Sr2MnSbO6 (I4/m) by r2SCAN+U => bulk modulus B_0 150 GPa